DFT results

ScPtAs (F4̄3m, #216) by DFT (r2SCAN) => formation energy from the elements -1.25 eV per atom
Au₅Ga₂Al₂ (P1̄, #2) by DFT (r2SCAN) => formation energy from the elements -0.23 eV per atom
LaPaTe₄ (P2₁/m, #11) by r2SCAN+rVV10 => formation energy from the elements -1.32 eV per atom
Ti₃NbIn₂C₂ (P3m1, #156) by DFT (r2SCAN) => formation energy from the elements -0.74 eV per atom